DFT results

[r2SCAN molecular dynamics] initially bare Cu(111), then modified (added O: 9.1 per nm²), recoil ejection of Cu from the surface, kick along the outward normal to the Cu atom, which has 6 Cu-Cu and 2 Cu-O bonds to the surface and lies 0.75 Å below the highest atom, 0.66 nm² cell at 0 K, one trajectory after a recoil of 7.825 eV (remark: may be off, as the trajectory didn't conserve energy well): upward displacement of the Cu atom at 10.52 fs = 0.50 Å, upward displacement of the Cu atom at 22.64 fs = 1.04 Å, upward displacement of the Cu atom at 36.05 fs = 1.57 Å, upward displacement of the Cu atom at 48.67 fs = 2.01 Å, upward displacement of the Cu atom at 66.07 fs = 2.54 Å, upward displacement of the Cu atom at 87.07 fs = 3.06 Å